Calculations on rhombohedral Mg₃V₃O₈ [R3̄m, rhombohedral] with r2SCAN yield a bulk modulus K of 174 GPa.